With SevenNet-l3i5 (machine-learned potential), we obtain for brookite TiO$_2$ [Pbca, #61] a total energy with respect to the anatase phase of 15.50 meV per atom.